Relaxed structures from a DFT study of interstitial H in amorphous In-W-Zn oxide (In:W:Zn = 3:1:2)

They can include metastable forms and reference structures, such as a clean host or a free molecule. Learned potentials proposed many of the starting structures, and made any amorphous part.

A periodic cell (HIn30O95W10Zn20, charge +1), relaxed in r2SCAN:
156
Lattice="12.8307 0 0 0 12.8307 0 0 0 12.8307" pbc="T T T"
O 11.022 2.72 -0.001
O 12.242 0.253 0.165
O 2.306 5.189 0.154
In 10.831 11.219 0.223
O 0.833 2.762 0.261
O 4.495 2.809 0.41
In 8.963 3.284 0.414
O 6.976 11.053 0.408
O 9.277 9.503 0.549
In 7.059 6.344 0.639
O 3.49 8.693 0.68
O 11.588 8.446 0.95
W 12.22 1.78 1.13
In 4.143 4.817 1.096
W 0.783 4.759 1.241
O 1.109 10.866 1.179
In 2.72 1.778 1.348
O 6.728 8.492 1.364
O 7.775 1.82 1.454
O 8.997 6.899 1.509
In 0.855 8.776 1.544
Zn 5.833 1.927 1.65
O 6.249 4.802 2.012
In 8.756 12.779 1.957
W 10.252 7.941 2.147
O 2.357 3.732 2.196
O 10.51 11.625 2.155
O 0.911 1.057 2.26
O 12.48 3.705 2.31
O 0.848 6.202 2.291
O 9.457 3.905 2.401
Zn 4.121 8.173 2.429
O 11.085 1.514 2.469
O 4.225 1.154 2.621
O 4.086 6.233 2.693
Zn 6.818 9.786 3.045
O 7.442 11.571 3.017
In 0.635 11.89 2.985
O 2.183 8.447 3.149
Zn 10.938 4.648 3.326
O 11.09 6.798 3.254
O 9.514 9.072 3.281
O 12.511 9.794 3.264
O 4.939 9.444 3.56
O 6.18 2.234 3.662
In 8.283 2.713 3.656
W 6.039 5.273 3.804
Zn 1.623 3.059 3.878
Zn 10.809 10.722 3.86
O 9.031 0.731 3.986
In 2.316 6.54 4.004
O 6.38 6.991 4.087
Zn 3.955 10.939 4.26
O 2.11 11.203 4.3
O 7.503 4.573 4.474
O 12.099 12.373 4.512
W 4.737 1.36 4.561
In 11.115 1.429 4.674
O 4.75 4.496 4.745
O 5.069 12.457 4.744
In 1.071 9.425 4.789
O 2.948 1.758 4.909
O 1.99 4.73 4.937
O 0.123 2.522 4.99
In 8.021 11.878 4.978
O 7.139 9.714 5.067
O 11.429 5.089 5.189
Zn 11.559 7.068 5.254
O 9.588 2.891 5.37
In 5.47 8.378 5.431
O 0.703 7.409 5.461
O 9.828 10.827 5.542
O 3.736 7.146 5.653
O 5.425 1.882 6.134
Zn 1.418 1.66 6.248
In 0.342 4.6 6.238
In 8.737 9.055 6.166
O 4.317 10.045 6.246
In 3.586 5.207 6.462
O 10.462 8.01 6.505
O 0.193 10.07 6.532
Zn 10.144 4.429 6.557
In 12.099 11.911 6.605
O 10.889 0.806 6.78
O 6.952 7.627 6.925
O 8.012 12.722 6.856
In 8.91 1.745 7.043
O 8.583 5.423 7.073
O 5.799 5.081 7.39
Zn 1.418 7.523 7.356
O 0.706 0.397 7.529
Zn 11.614 9.194 7.537
O 0.711 3.065 7.571
O 3.55 3.479 7.576
O 1.765 5.644 7.573
O 11.595 5.492 7.846
In 5.489 2.97 7.941
W 7.201 6.09 7.953
W 3.773 10.152 7.951
O 10.213 3.089 8.109
O 2.485 8.953 8.14
O 8.213 9.853 8.063
O 7.457 2.524 8.342
In 9.11 11.674 8.334
O 3.266 11.806 8.26
O 11.109 10.927 8.358
In 11.983 1.909 8.456
H 9.294 7.902 8.568
O 12.597 7.866 8.645
Zn 2.03 0.26 8.942
O 5.152 9.8 9.012
In 2.038 3.837 9.054
O 8.637 7.389 9.059
O 6.024 7.003 9.343
W 11.876 6.342 9.388
Zn 9.07 3.7 9.524
In 7.022 8.889 9.512
O 7.678 5.131 9.6
O 8.355 0.071 9.815
O 11.116 0.563 9.771
O 2.739 1.886 9.846
Zn 12.001 11.693 9.954
O 5.445 3.259 10.125
O 0.499 5.669 10.143
Zn 7.128 1.962 10.222
O 0.142 2.925 10.2
O 10.6 5.02 10.27
O 3.191 5.09 10.293
O 0.892 12.528 10.423
In 5.27 5.367 10.485
O 10.93 7.475 10.632
O 3.462 7.847 10.693
Zn 9.81 0.977 11.019
In 9.039 6.321 10.951
O 7.889 10.131 10.976
Zn 1.168 1.637 11.193
O 8.761 2.599 11.174
O 5.99 0.772 11.308
In 4.252 1.862 11.301
Zn 11.837 3.887 11.396
In 2.037 6.464 11.377
O 3.075 10.654 11.391
In 7.411 12.161 11.49
O 12.021 10.513 11.568
Zn 12.098 8.562 11.74
O 7.721 7.715 11.825
W 3.884 9.134 11.843
O 5.635 9.303 11.754
In 1.42 11.726 12.214
O 1.055 8.078 12.323
O 2.622 0.726 12.388
O 8.327 5.07 12.458
O 5.249 5.93 12.492
O 9.265 12.616 12.591
O 12.463 5.197 12.783
W 7.584 9.403 12.797

A periodic cell (HIn30O95W10Zn20, charge +1), relaxed in HSE06:
156
Lattice="12.8307 0 0 0 12.8307 0 0 0 12.8307" pbc="T T T"
O 11.034 2.728 0.022
O 12.236 0.267 0.188
O 2.32 5.216 0.181
In 10.793 11.255 0.213
O 0.844 2.752 0.264
O 4.501 2.817 0.407
In 8.976 3.281 0.421
O 6.973 11.045 0.36
O 9.26 9.503 0.511
In 7.066 6.333 0.615
O 3.478 8.7 0.686
O 11.574 8.432 0.972
W 12.227 1.785 1.14
In 4.153 4.826 1.094
O 1.143 10.9 1.177
W 0.805 4.739 1.258
O 6.738 8.499 1.348
In 2.735 1.785 1.351
O 7.769 1.829 1.445
O 8.979 6.897 1.514
In 0.837 8.83 1.532
Zn 5.832 1.944 1.67
In 8.698 12.773 1.938
O 6.233 4.822 2.01
W 10.239 7.923 2.145
O 10.441 11.635 2.132
O 2.364 3.723 2.189
O 0.937 1.055 2.252
O 12.491 3.686 2.305
O 0.845 6.141 2.332
O 9.466 3.873 2.409
Zn 4.086 8.166 2.442
O 11.133 1.505 2.49
O 4.226 1.181 2.635
O 4.081 6.222 2.709
Zn 6.793 9.784 3.044
O 7.4 11.581 3.019
In 0.668 11.914 2.998
O 2.138 8.425 3.13
O 12.526 9.848 3.235
Zn 10.949 4.64 3.32
O 11.067 6.788 3.256
O 9.528 9.067 3.259
O 4.921 9.421 3.579
O 6.193 2.204 3.692
In 8.286 2.702 3.66
W 6.027 5.279 3.8
Zn 10.814 10.758 3.835
Zn 1.621 3.055 3.881
O 9.032 0.727 3.956
In 2.305 6.542 4.015
O 6.38 6.979 4.104
Zn 3.96 10.928 4.281
O 2.112 11.178 4.297
O 7.489 4.566 4.435
O 12.113 12.38 4.517
W 4.732 1.365 4.574
In 11.109 1.418 4.684
O 4.76 4.497 4.752
In 1.044 9.428 4.769
O 5.039 12.472 4.755
O 2.947 1.764 4.905
O 1.984 4.733 4.938
O 0.114 2.515 4.996
In 8.035 11.881 4.953
O 7.134 9.689 5.059
O 11.44 5.076 5.2
Zn 11.555 7.055 5.26
O 9.57 2.858 5.381
In 5.473 8.36 5.44
O 0.7 7.43 5.453
O 9.804 10.82 5.507
O 3.739 7.128 5.648
O 5.383 1.879 6.15
In 8.736 9.052 6.132
Zn 1.413 1.659 6.245
In 0.345 4.586 6.238
O 4.337 10.027 6.27
Zn 10.132 4.416 6.545
In 3.572 5.202 6.453
O 10.456 8.033 6.482
O 0.18 10.085 6.505
In 12.136 11.935 6.614
O 10.905 0.805 6.788
O 8.037 12.715 6.827
O 8.574 5.445 7.02
O 6.922 7.621 6.963
In 8.914 1.732 7.065
O 5.827 5.071 7.401
Zn 1.401 7.518 7.356
O 0.73 0.399 7.543
Zn 11.603 9.22 7.521
O 0.716 3.066 7.571
O 3.566 3.518 7.609
O 1.749 5.638 7.557
In 5.495 2.981 7.945
O 11.572 5.502 7.867
W 7.223 6.072 7.953
O 8.229 9.825 8.036
W 3.781 10.135 7.96
O 10.221 3.077 8.101
O 2.488 8.954 8.133
O 7.44 2.487 8.34
O 11.116 10.967 8.347
In 9.107 11.64 8.287
O 3.285 11.783 8.271
In 11.999 1.923 8.458
H 9.266 7.925 8.554
O 12.57 7.876 8.633
Zn 2.053 0.247 8.962
O 8.637 7.388 9.046
O 5.145 9.768 9.022
In 2.036 3.833 9.061
W 11.861 6.363 9.387
O 6.042 6.961 9.368
Zn 9.139 3.701 9.547
In 7.019 8.864 9.466
O 7.751 5.125 9.558
O 8.421 0.019 9.792
O 11.207 0.629 9.838
O 2.76 1.885 9.859
Zn 12.003 11.715 9.978
O 5.439 3.298 10.132
O 0.482 5.722 10.141
Zn 7.128 2.022 10.239
O 0.187 2.963 10.193
O 10.619 5.027 10.296
O 3.137 5.102 10.311
In 5.192 5.391 10.483
O 0.925 12.513 10.457
O 10.913 7.476 10.622
O 3.43 7.836 10.726
In 9.036 6.314 10.943
O 7.828 10.105 10.943
Zn 9.805 0.962 11.003
O 5.998 0.763 11.239
Zn 1.176 1.641 11.188
O 8.772 2.597 11.176
In 4.274 1.869 11.301
Zn 11.872 3.894 11.411
In 1.991 6.471 11.412
O 3.11 10.651 11.409
In 7.408 12.145 11.433
O 11.942 10.518 11.568
O 7.737 7.702 11.828
Zn 12.061 8.582 11.752
O 5.62 9.251 11.783
W 3.88 9.119 11.858
In 1.5 11.76 12.238
O 1.023 8.093 12.342
O 2.666 0.74 12.399
O 8.351 5.066 12.462
O 5.258 5.915 12.489
O 9.226 12.621 12.578
O 12.506 5.197 12.8
W 7.574 9.394 12.776

A periodic cell (HIn30O95W10Zn20, charge -1), relaxed in r2SCAN:
156
Lattice="12.8307 0 0 0 12.8307 0 0 0 12.8307" pbc="T T T"
O 2.283 5.182 0.021
W 7.479 9.333 0.011
O 10.97 2.692 0.079
In 10.664 11.188 0.205
O 12.264 0.236 0.304
O 0.795 2.767 0.253
O 4.451 2.854 0.377
In 8.929 3.281 0.391
O 6.827 10.966 0.481
In 7.107 6.294 0.613
O 9.185 9.484 0.561
O 3.322 8.635 0.784
O 11.72 8.523 0.928
In 4.108 4.869 1.043
W 12.201 1.802 1.182
W 0.788 4.774 1.17
In 2.702 1.812 1.315
O 9.091 6.899 1.43
O 7.742 1.846 1.455
O 6.721 8.393 1.455
O 1.664 11.339 1.491
Zn 5.793 1.977 1.585
In 1.06 9.278 1.592
O 6.253 4.814 1.99
In 8.686 12.804 1.979
O 2.367 3.781 2.14
W 10.366 7.934 2.057
O 10.425 11.66 2.129
O 0.92 6.205 2.211
O 12.489 3.758 2.306
O 0.933 1.283 2.408
O 9.422 3.928 2.38
O 11.087 1.55 2.546
Zn 4.161 8.191 2.459
O 4.197 1.18 2.602
O 4.088 6.244 2.676
Zn 6.881 9.749 3.073
O 7.439 11.554 3.053
O 11.19 6.773 3.167
O 2.207 8.525 3.219
O 9.695 9.069 3.22
O 12.663 10.031 3.236
In 0.857 12.131 3.212
Zn 10.936 4.664 3.267
O 6.138 2.308 3.591
In 8.252 2.736 3.634
O 4.981 9.467 3.594
Zn 1.582 3.05 3.819
W 6.031 5.289 3.776
Zn 10.877 10.774 3.788
O 8.982 0.753 4.003
In 2.284 6.56 3.963
O 6.368 7.003 4.068
Zn 4.011 10.949 4.327
W 4.726 1.397 4.527
O 7.5 4.605 4.457
O 12.129 12.45 4.547
O 2.192 11.266 4.571
In 11.1 1.473 4.701
O 4.754 4.508 4.732
O 5.106 12.508 4.715
In 1.099 9.461 4.833
O 2.934 1.736 4.92
O 1.985 4.731 4.885
O 0.127 2.547 5.039
In 8.075 11.843 5.007
O 11.427 5.069 5.147
O 7.256 9.693 5.073
Zn 11.585 7.045 5.181
O 9.561 2.916 5.348
O 0.716 7.409 5.42
In 5.511 8.4 5.445
O 9.933 10.846 5.508
O 3.748 7.181 5.614
O 5.483 1.942 6.064
In 0.344 4.549 6.199
Zn 1.37 1.633 6.296
In 8.811 9.09 6.306
O 4.478 10.118 6.31
In 3.636 5.248 6.432
O 10.525 8.01 6.411
Zn 10.132 4.441 6.545
O 0.169 10.035 6.553
In 11.952 11.826 6.59
O 10.842 0.805 6.748
O 6.947 7.658 6.885
O 8.055 12.697 6.884
In 8.863 1.754 6.995
O 8.526 5.34 7.093
Zn 1.438 7.505 7.311
O 3.56 3.431 7.441
O 5.756 5.168 7.5
O 1.794 5.62 7.506
O 0.6 0.359 7.553
O 0.637 3.056 7.64
Zn 11.648 9.072 7.594
O 11.491 5.508 7.766
In 5.528 3.049 7.871
W 7.267 6.198 7.995
O 2.554 8.937 8.035
W 3.815 10.177 7.98
O 10.156 3.065 8.094
O 8.151 9.984 8.082
O 7.443 2.49 8.345
O 11.076 10.809 8.325
O 3.222 11.806 8.317
In 11.861 1.817 8.461
In 9.13 11.761 8.486
O 12.697 7.734 8.642
In 2.12 3.826 8.921
Zn 1.893 0.192 8.987
O 8.537 7.336 8.997
O 5.146 9.836 9.094
O 5.944 7.056 9.339
W 11.875 6.222 9.353
Zn 8.965 3.668 9.496
In 7.058 8.871 9.481
O 10.749 0.31 9.564
O 7.546 5.063 9.655
O 2.574 1.906 9.836
O 8.066 0.048 9.893
O 0.455 5.298 9.95
Zn 11.928 11.61 9.951
O 5.379 3.173 10.059
O 3.287 5.092 10.134
Zn 7.048 1.898 10.236
O 10.534 4.969 10.2
O 12.544 2.558 10.319
In 5.391 5.322 10.422
O 0.801 12.404 10.5
O 11.042 7.38 10.629
O 3.212 8.04 10.69
In 9.034 6.366 10.847
Zn 9.655 0.887 10.993
O 7.664 10.121 11.039
In 2.02 6.351 11.123
Zn 1.045 1.578 11.225
O 8.724 2.567 11.166
In 4.155 1.888 11.266
Zn 11.703 3.851 11.402
O 11.467 10.416 11.396
O 5.907 0.855 11.522
O 3.463 10.903 11.518
H 0.639 7.318 11.636
In 7.198 12.127 11.594
Zn 12.28 8.672 11.697
O 7.723 7.701 11.837
W 3.73 9.187 11.946
O 5.484 9.039 11.973
O 2.575 0.796 12.341
O 1.207 9.523 12.33
In 1.583 11.66 12.279
O 8.394 5.08 12.402
O 5.301 5.857 12.441
O 9.114 12.612 12.61
O 12.401 5.161 12.751

A periodic cell (HIn30O95W10Zn20, charge -1), relaxed in HSE06:
156
Lattice="12.8307 0 0 0 12.8307 0 0 0 12.8307" pbc="T T T"
O 2.299 5.199 0.027
W 7.448 9.315 0.003
O 10.974 2.706 0.102
In 10.608 11.17 0.2
O 12.266 0.274 0.319
O 0.802 2.773 0.262
O 4.463 2.847 0.374
In 8.934 3.277 0.398
O 9.148 9.488 0.536
O 6.798 10.945 0.455
In 7.115 6.274 0.599
O 3.321 8.655 0.802
O 11.695 8.509 0.93
In 4.117 4.865 1.034
W 12.211 1.821 1.189
W 0.813 4.766 1.174
In 2.717 1.81 1.313
O 7.742 1.847 1.446
O 9.078 6.904 1.444
O 6.714 8.389 1.445
O 1.66 11.364 1.486
Zn 5.796 1.992 1.617
In 1.078 9.311 1.598
O 6.245 4.825 1.99
In 8.669 12.813 1.975
O 2.382 3.777 2.12
W 10.364 7.915 2.058
O 10.402 11.675 2.107
O 0.936 6.182 2.217
O 12.509 3.764 2.308
O 0.957 1.292 2.408
O 9.427 3.903 2.391
Zn 4.159 8.181 2.469
O 4.199 1.211 2.618
O 11.133 1.559 2.566
O 4.094 6.231 2.678
Zn 6.861 9.77 3.083
O 7.436 11.572 3.059
O 11.181 6.764 3.169
O 2.187 8.518 3.217
O 9.714 9.067 3.196
O 12.671 10.053 3.215
In 0.863 12.15 3.209
Zn 10.946 4.66 3.267
O 6.159 2.277 3.624
In 8.258 2.737 3.648
O 4.975 9.456 3.609
Zn 1.579 3.044 3.807
W 6.022 5.302 3.769
Zn 10.886 10.798 3.767
O 8.995 0.761 3.985
In 2.283 6.567 3.968
O 6.365 7.002 4.074
Zn 4.005 10.943 4.336
O 7.487 4.613 4.427
W 4.723 1.401 4.542
O 2.18 11.253 4.546
O 12.143 12.459 4.552
In 11.102 1.472 4.709
O 4.767 4.509 4.729
O 5.075 12.519 4.721
In 1.076 9.47 4.817
O 2.94 1.742 4.922
O 1.981 4.737 4.872
O 0.125 2.548 5.045
In 8.105 11.854 4.995
O 7.256 9.69 5.078
O 11.437 5.064 5.168
Zn 11.586 7.039 5.193
O 9.552 2.902 5.363
O 0.718 7.432 5.416
In 5.517 8.393 5.449
O 9.927 10.849 5.482
O 3.761 7.162 5.602
O 5.452 1.932 6.082
In 0.355 4.533 6.189
Zn 1.365 1.637 6.298
In 8.816 9.106 6.285
O 4.471 10.099 6.316
In 3.627 5.24 6.414
O 10.521 8.037 6.395
O 0.163 10.055 6.533
Zn 10.121 4.441 6.553
In 11.981 11.851 6.597
O 10.865 0.817 6.749
O 6.928 7.651 6.904
O 8.095 12.698 6.868
In 8.879 1.753 7.013
O 8.51 5.352 7.09
Zn 1.426 7.496 7.314
O 3.572 3.454 7.449
O 5.765 5.163 7.513
O 1.788 5.61 7.481
O 0.612 0.368 7.566
O 0.637 3.066 7.645
Zn 11.648 9.093 7.581
O 11.453 5.532 7.793
In 5.532 3.056 7.876
W 7.26 6.194 8
O 2.562 8.932 8.038
W 3.816 10.164 7.979
O 10.155 3.06 8.105
O 8.176 9.974 8.071
O 7.434 2.468 8.336
O 11.084 10.836 8.315
O 3.227 11.784 8.319
In 11.866 1.83 8.474
In 9.14 11.751 8.468
O 12.683 7.739 8.638
In 2.127 3.827 8.913
Zn 1.91 0.189 8.999
O 8.523 7.329 9.005
O 5.149 9.821 9.073
O 5.948 7.044 9.346
W 11.864 6.239 9.358
In 7.061 8.865 9.445
Zn 8.976 3.669 9.518
O 10.762 0.327 9.568
O 7.551 5.062 9.651
O 2.583 1.916 9.842
O 8.089 0.004 9.888
O 0.444 5.321 9.936
Zn 11.927 11.628 9.966
O 5.371 3.184 10.055
O 3.269 5.099 10.128
Zn 7.05 1.877 10.217
O 10.537 4.979 10.222
O 12.556 2.566 10.319
In 5.373 5.32 10.411
O 0.818 12.401 10.516
O 11.028 7.384 10.617
O 3.189 8.033 10.725
In 9.023 6.362 10.842
Zn 9.636 0.87 10.99
O 7.611 10.089 11.027
In 2.006 6.341 11.127
Zn 1.052 1.579 11.227
O 8.712 2.552 11.173
In 4.164 1.889 11.263
O 5.882 0.802 11.423
Zn 11.714 3.856 11.407
O 11.475 10.436 11.419
O 3.469 10.89 11.528
H 0.63 7.31 11.631
In 7.181 12.097 11.567
Zn 12.272 8.684 11.716
O 7.72 7.685 11.849
O 5.454 9.011 11.989
W 3.712 9.182 11.964
O 2.592 0.804 12.347
In 1.607 11.666 12.282
O 8.424 5.077 12.414
O 5.322 5.818 12.432
O 1.22 9.529 12.351
O 9.078 12.593 12.606
O 12.439 5.159 12.762

A periodic cell (HIn30O95W10Zn20, charge +1), relaxed in r2SCAN:
156
Lattice="12.8307 0 0 0 12.8307 0 0 0 12.8307" pbc="T T T"
O 11.011 2.725 0.007
W 7.532 9.413 0.03
O 12.217 0.259 0.142
O 2.299 5.192 0.174
In 10.826 11.192 0.231
O 0.829 2.764 0.256
O 4.48 2.811 0.411
In 8.955 3.305 0.385
O 6.876 11.045 0.446
In 7.051 6.314 0.613
O 9.219 9.517 0.62
O 3.458 8.704 0.702
O 11.546 8.477 0.94
W 12.209 1.783 1.122
In 4.143 4.816 1.105
W 0.772 4.755 1.244
O 1.059 10.853 1.159
In 2.718 1.775 1.355
O 7.792 1.828 1.445
O 6.659 8.481 1.386
O 8.944 6.917 1.533
Zn 5.84 1.924 1.623
In 0.835 8.761 1.55
O 6.261 4.816 2.017
In 8.803 12.807 1.975
W 10.22 7.945 2.145
O 0.9 1.042 2.234
O 2.352 3.73 2.204
O 10.543 11.623 2.164
O 12.475 3.688 2.304
O 0.837 6.192 2.303
O 9.457 3.927 2.373
Zn 4.151 8.187 2.436
O 11.074 1.508 2.464
O 4.232 1.156 2.624
O 4.103 6.243 2.693
O 7.504 11.577 3.028
In 0.627 11.881 2.966
O 2.198 8.44 3.136
Zn 6.823 9.824 3.081
O 11.09 6.783 3.205
Zn 10.939 4.642 3.315
O 9.514 9.053 3.325
O 12.524 9.769 3.276
O 6.187 2.268 3.627
In 8.29 2.741 3.629
O 4.957 9.467 3.576
W 6.063 5.304 3.808
Zn 1.664 3.078 3.905
Zn 10.825 10.697 3.861
O 9.037 0.76 4.008
In 2.34 6.537 4.005
O 6.392 7.024 4.098
Zn 3.976 10.983 4.258
O 2.128 11.217 4.258
O 7.53 4.601 4.473
O 12.116 12.377 4.504
W 4.766 1.384 4.556
In 11.142 1.439 4.668
O 5.113 12.483 4.747
O 4.779 4.531 4.756
In 1.126 9.423 4.774
O 2.981 1.771 4.931
O 0.153 2.522 4.995
O 2.029 4.739 4.96
In 8.064 11.891 5.001
O 7.16 9.779 5.124
O 11.467 5.09 5.163
Zn 11.614 7.067 5.178
O 9.625 2.933 5.334
O 0.744 7.405 5.455
In 5.482 8.415 5.452
O 9.865 10.83 5.544
O 3.745 7.188 5.653
O 5.491 1.926 6.105
In 8.782 9.042 6.144
In 0.371 4.623 6.247
O 4.295 10.094 6.228
Zn 1.433 1.68 6.267
O 10.524 8.03 6.399
Zn 10.167 4.471 6.549
In 3.653 5.262 6.492
O 0.279 10.068 6.525
In 12.14 11.892 6.577
O 10.88 0.78 6.765
O 6.965 7.712 6.91
O 8.068 12.73 6.888
In 8.901 1.798 6.974
O 8.618 5.471 7.106
O 5.837 5.17 7.407
Zn 1.458 7.539 7.357
O 0.694 0.409 7.532
Zn 11.676 9.152 7.477
O 0.704 3.078 7.594
O 3.591 3.494 7.553
O 1.806 5.659 7.585
O 11.599 5.512 7.808
In 5.556 3.058 7.898
W 3.797 10.184 7.949
W 7.272 6.208 7.989
O 10.211 3.093 8.086
O 2.543 8.957 8.157
O 8.427 9.919 8.172
O 7.49 2.53 8.334
O 11.184 10.87 8.32
O 3.259 11.824 8.299
In 9.309 11.896 8.382
In 11.945 1.881 8.452
O 12.637 7.855 8.633
H 8.996 9.29 8.652
O 5.231 9.857 8.947
Zn 2.005 0.273 8.96
In 2.075 3.848 9.009
O 8.436 7.471 9.087
O 5.845 6.964 9.331
W 11.854 6.351 9.364
Zn 9.025 3.699 9.491
O 10.9 0.399 9.604
O 7.615 5.103 9.607
O 8.23 0.075 9.849
In 6.853 8.76 9.764
O 2.677 1.914 9.865
Zn 12.016 11.641 9.929
O 5.433 3.21 10.094
O 0.455 5.631 10.132
Zn 7.115 1.915 10.21
O 12.795 2.821 10.216
O 10.557 5.05 10.219
O 3.163 5.038 10.332
O 0.826 12.563 10.421
In 5.262 5.309 10.463
O 10.916 7.498 10.594
O 3.383 7.848 10.703
In 8.976 6.373 10.856
Zn 9.76 0.937 11.016
O 7.849 10.12 11.033
Zn 1.134 1.684 11.217
O 8.769 2.59 11.159
In 4.225 1.87 11.296
O 5.967 0.797 11.398
Zn 11.756 3.915 11.378
In 1.992 6.423 11.373
O 2.994 10.647 11.384
In 7.349 12.145 11.532
O 12.003 10.502 11.561
Zn 12.086 8.547 11.733
O 5.558 9.301 11.719
O 7.644 7.732 11.851
W 3.799 9.13 11.852
In 1.367 11.759 12.215
O 1.034 8.054 12.332
O 2.6 0.729 12.386
O 8.375 5.11 12.424
O 5.243 5.888 12.476
O 9.248 12.579 12.599
O 12.455 5.189 12.778

A periodic cell (HIn30O95W10Zn20, charge +1), relaxed in HSE06:
156
Lattice="12.8307 0 0 0 12.8307 0 0 0 12.8307" pbc="T T T"
O 11.03 2.734 0.012
W 7.52 9.41 0.028
O 12.217 0.276 0.149
O 2.32 5.233 0.217
In 10.793 11.24 0.214
O 0.847 2.759 0.251
O 4.493 2.816 0.407
In 8.971 3.3 0.382
O 6.884 11.044 0.421
In 7.062 6.288 0.592
O 9.205 9.508 0.582
O 3.435 8.717 0.723
O 11.535 8.46 0.956
W 12.222 1.792 1.121
In 4.154 4.821 1.114
O 1.097 10.895 1.16
W 0.799 4.736 1.263
In 2.74 1.779 1.353
O 7.785 1.838 1.432
O 6.67 8.496 1.384
O 8.926 6.916 1.527
In 0.821 8.822 1.538
Zn 5.841 1.944 1.654
O 6.246 4.832 2.02
In 8.739 12.804 1.957
W 10.209 7.927 2.135
O 10.466 11.634 2.132
O 0.929 1.04 2.212
O 2.362 3.719 2.196
O 12.482 3.667 2.286
O 9.467 3.894 2.373
O 0.831 6.125 2.353
O 11.124 1.499 2.468
Zn 4.118 8.183 2.462
O 4.236 1.192 2.642
O 4.103 6.234 2.716
O 7.453 11.603 3.041
In 0.678 11.91 2.98
O 2.152 8.419 3.121
Zn 6.802 9.831 3.093
O 11.065 6.773 3.2
O 12.543 9.823 3.24
Zn 10.95 4.639 3.304
O 9.53 9.049 3.292
In 8.298 2.736 3.637
O 4.942 9.447 3.605
O 6.209 2.233 3.668
W 6.051 5.312 3.809
Zn 10.843 10.739 3.822
Zn 1.679 3.08 3.911
O 9.05 0.762 3.974
In 2.332 6.543 4.022
O 6.393 7.015 4.116
Zn 3.985 10.969 4.296
O 2.136 11.19 4.264
O 7.518 4.599 4.436
O 12.143 12.392 4.496
W 4.764 1.392 4.576
In 11.144 1.437 4.665
O 4.79 4.527 4.762
In 1.095 9.425 4.756
O 5.078 12.501 4.766
O 2.981 1.779 4.927
O 0.151 2.522 4.984
O 2.029 4.744 4.964
In 8.095 11.898 4.981
O 7.171 9.755 5.109
O 11.479 5.079 5.169
Zn 11.611 7.053 5.181
O 9.608 2.91 5.346
O 0.743 7.423 5.447
In 5.495 8.399 5.469
O 9.864 10.836 5.492
O 3.755 7.17 5.65
O 5.444 1.924 6.133
In 8.801 9.054 6.102
In 0.373 4.609 6.242
Zn 1.42 1.669 6.252
O 4.334 10.076 6.272
O 10.527 8.054 6.371
Zn 10.151 4.469 6.537
In 3.64 5.259 6.487
O 0.257 10.085 6.492
In 12.17 11.921 6.576
O 10.922 0.803 6.749
O 6.922 7.706 6.949
O 8.121 12.722 6.867
In 8.933 1.781 7.001
O 8.626 5.539 7.051
O 5.883 5.153 7.389
Zn 1.431 7.53 7.36
O 0.724 0.408 7.541
Zn 11.657 9.186 7.466
O 0.713 3.075 7.579
O 3.618 3.55 7.607
O 1.786 5.65 7.571
O 11.581 5.525 7.823
In 5.574 3.074 7.907
W 7.286 6.196 7.981
W 3.802 10.161 7.972
O 10.227 3.093 8.08
O 2.535 8.957 8.149
O 8.462 9.897 8.083
O 7.488 2.5 8.325
O 11.205 10.919 8.308
O 3.279 11.794 8.321
In 9.3 11.828 8.363
In 11.967 1.897 8.452
O 12.605 7.873 8.621
H 8.856 9.175 8.609
Zn 2.03 0.262 8.974
In 2.057 3.836 9.017
O 5.198 9.806 8.998
O 8.387 7.514 9.108
W 11.839 6.373 9.358
O 5.82 6.881 9.356
Zn 9.086 3.699 9.513
O 7.714 5.115 9.549
O 10.956 0.453 9.619
O 8.283 0.026 9.83
In 6.767 8.673 9.84
O 2.707 1.91 9.873
Zn 12.021 11.674 9.948
O 5.439 3.24 10.104
O 0.439 5.692 10.127
Zn 7.134 1.919 10.196
O 0.031 2.874 10.191
O 10.58 5.064 10.245
O 3.085 5.026 10.37
In 5.155 5.299 10.482
O 0.854 12.57 10.452
O 10.896 7.507 10.578
In 8.975 6.379 10.846
O 3.352 7.824 10.752
Zn 9.759 0.926 11
O 7.782 10.089 11.015
Zn 1.158 1.698 11.211
O 8.773 2.582 11.158
O 5.965 0.759 11.297
In 4.254 1.87 11.293
Zn 11.803 3.93 11.383
In 1.935 6.425 11.417
O 2.994 10.63 11.401
In 7.343 12.118 11.482
O 11.938 10.515 11.561
Zn 12.051 8.573 11.738
O 5.524 9.265 11.764
O 7.627 7.718 11.858
W 3.771 9.114 11.879
In 1.425 11.801 12.237
O 1.008 8.081 12.348
O 2.65 0.738 12.395
O 8.401 5.105 12.418
O 5.252 5.865 12.483
O 9.209 12.586 12.582
O 12.514 5.195 12.787
